Calculated properties

Q: What does DFT-r2SCAN give for Ge on Ga's site with added H near the interface of Al2O3 on cation-terminated In0.5Ga0.5As(001) (3.6 Å into In0.5Ga0.5As from interface 1 (cation-terminated top (001) face of In0.5Ga0.5As, in contact with Al2O3)) (remark: one site in one model; the passivant doesn't stay bonded at the defect; includes a wider rearrangement of the stack; not checked against measurements)?
A: The energy gained by binding H, relative to interstitial H 7.3 Å into In0.5Ga0.5As, for E_F at the In0.5Ga0.5As valence-band edge is 0.23 eV, the energy to release H into an interstitial site 7.3 Å into In0.5Ga0.5As, Fermi level mid-gap in In0.5Ga0.5As is 0.23 eV and the binding energy of H (positive for bound) referenced to the H interstitial 7.3 Å deep in In0.5Ga0.5As, E_F at the conduction-band minimum of In0.5Ga0.5As is 0.23 eV.